Simulation summary

We ran r2SCAN meta-GGA on F6 Fr2 Na1 Yb1 [Fm-3m] and found that its average Bader volume of Fr is 35.6 Å^3, its average Bader volume of Na is 8.8 Å^3, its average Bader volume of Yb is 11.9 Å^3 and its average Bader volume of F is 16.1 Å^3. We ran r2SCAN+U on Hg3VTe2F6 [C2/m] and found that its electron m* (∥ b) is 6.0 m₀, its conduction-band effective mass at 20° from [10−1] is 8.2 m₀ and its conduction-band effective mass at 28° from [101] is 16 m₀. When Ag1 Cu3 Mg4 [P4/mmm] is calculated with r2SCAN meta-GGA, the width of the photon-energy range with hyperbolic dispersion is 0.00 eV and the mean imaginary part of the interband dielectric function from 800 to 2500 nm is 16. We ran r2SCAN meta-GGA on B1 Ir3 Mg1 [P-62m] and found that its ρλ product along the least favorable axis is 31.5 ×10⁻¹⁶ Ω m². We ran r2SCAN meta-GGA on Cl2 Yb1 [Pbca] and found that its elastic shear modulus is 18.7 GPa, its elastic modulus is 48.0 GPa, its Poisson's ratio σ is 0.29, its calculated density is 5.44 g cm⁻³, its bulk modulus is 36.7 GPa and its universal anisotropy index A^U is 0.23. Experiment gives it a density of 5.27 g/cm³. When S1 Se3 Sn1 Zr1 [Pmn2_1] is calculated with r2SCAN+rVV10, the Zr 4d orbital occupancy per atom is 2.5, the Sn 5s orbital occupancy per atom is 1.2, the centroid of the occupied Sn 5s PDOS (E_VBM = 0) is -7.76 eV, the Sn 5p orbital occupancy per atom is 2.0, the Se 4p orbital occupancy per atom is 4.5 and the centroid of the occupied Se 4p PDOS (E_VBM = 0) is -2.14 eV. When P1 Pd1 Rb1 S4 [I4/mcm] is calculated with r2SCAN + SOC, the hole-band spin splitting is 0.00 meV, the VB spin-splitting coefficient α is 0.00 eV Å, the spin-splitting energy ΔE (CB) is 0.00 meV and the spin-splitting parameter α of the conduction band is 0.00 eV Å. We ran r2SCAN meta-GGA on CmP3O9 [C222_1] and found that its average QTAIM atomic volume of Cm is 16.9 Å^3, its average Bader volume of P is 2.9 Å^3 and its average Bader volume of O is 16.1 Å^3. When Rh8 Y3 Zn1 [R3m] is calculated with r2SCAN meta-GGA, the formation energy per atom is -0.60 eV atom⁻¹. We ran r2SCAN+rVV10 on Li1 Na1 S4 W1 [Cmcm] and found that its principal component of the electric field gradient at the sodium site is -0.30 ×10²¹ V/m², its sodium electric field gradient (EFG) asymmetry parameter is 0.61, its magnitude of the Na quadrupole coupling constant is 0.751 MHz, its highest nuclear quadrupole resonance frequency of sodium is 0.399 MHz, its principal component of the electric field gradient at the lithium site is 0.027 ×10²¹ V/m² and its lithium electric field gradient (EFG) asymmetry parameter is 0.85. We ran r2SCAN+U on LuMnF5 [C2/c] and found that its me* is 0.60 m₀. When CuCrSbO6 [P42nm] is calculated with r2SCAN+U, the formation energy per atom is -1.48 eV atom⁻¹.